Simulation summary

triclinic Cl₁₆Ge₃Sn₃ in P1
functional: LDA
remark: doubtful: it includes the strain energy of another functional's geometry
ΔE_mix vs. P21/c Sn₃Cl₈ and P21/c Ge₃Cl₈: 6.728 meV atom⁻¹